Computed values

DFT-LDA predicts that Ti substituting for In (4-fold site) in CaMnIn4S8 (space group R3m) (1 in 8) (remark: not the ground state; doubtful: it includes the strain energy of another functional's geometry) has an energy of substitution of -0.99 eV.

PET-OMat-S (machine-learned potential) gives Ge substituting for Al in HfTiPd4Al2 (space group P-6m2) (1 in 8) an energy of substitution of 0.52 eV.

GGA-PBEsol gives a Ge-on-Ga substitution (Ge(Ga)) in Ta4GaTe4Se4 (space group F-43m, cubic) (1 in every 4 substituted) an energy of substitution of 1.04 eV.

HSE gives a H-on-O substitution (H(O)) in ilmenite cadmium metastannate (space group R-3, rhombohedral) (1 in every 24 substituted) (remark: doubtful: it includes the strain energy of another functional's geometry) an energy of substitution of 4.20 eV.

SCAN+rVV10 gives Hg substituting for Zn (site 4 of 4) in Ir3Zn7 (space group P-1) (1 in 21) (remark: doubtful: it includes the strain energy of another functional's geometry) an energy of substitution of 1.11 eV.

MACE-MPA-0 (machine-learned potential) gives a Pd-on-Ni substitution (Pd(Ni)) in Y2NiAl4Si2 (space group C2/m, monoclinic) (1 in every 4 substituted) an energy of substitution of -0.49 eV.

GGA-PBEsol predicts that Sn substituting for In (10-fold site) in BaLa3In2 (space group Pmc21) (1 in 8) has an energy of substitution of -0.77 eV.

GGA-PBEsol gives a Li-on-Mg substitution (Li(Mg)) in BaMgAl3 (space group I-4m2, tetragonal) (1 in every 9 substituted) an energy of substitution of 0.15 eV.

r²SCAN+SOC gives Cs substituting for Ba in Ba2Pd4CuSn3 (space group P-4m2) (1 in 8) (remark: doubtful: it includes the strain energy of another functional's geometry) an energy of substitution of 2.45 eV.

HSE predicts that a Br-on-O substitution (Br(O)) (6-fold site) in SrCu2O3 (space group Cmmm, orthorhombic) (1 in every 18 substituted) has an energy of substitution of 2.88 eV.

GGA-PBEsol predicts that Al substituting for Zn in Cr4ZnC2P (space group P-6m2) (1 in 4) (remark: doubtful: the cells may be in different spin or electronic states, so their differences needn't come from the stated change) has an energy of substitution of -0.61 eV.

HSE gives Br substituting for Te (5-fold site) in La4Te7 (space group Cmm2) (1 in 21) (remark: doubtful) an energy of substitution of -0.22 eV.

GGA-PBEsol predicts that Br substituting for Cl in Cs2NaTbCl6 (space group Fm-3m) (1 in 18) has an energy of substitution of 0.47 eV.

DFT-LDA gives a Cl-on-S substitution (Cl(S)) (site 1 of 5) in CdZn5S5Se (space group Cm, monoclinic) (1 in every 15 substituted) (remark: doubtful: it includes the strain energy of another functional's geometry) an energy of substitution of 1.06 eV.

GGA-PBEsol gives F substituting for O (site 3 of 3) in Sc6O5 (space group C2/m) (1 in 15) an energy of substitution of 2.18 eV.

rVV10 predicts that a Bi-on-Te substitution (Bi(Te)) in HfTiSe3Te (space group P3m1, trigonal) (1 in every 4 substituted) has an energy of substitution of 1.22 eV.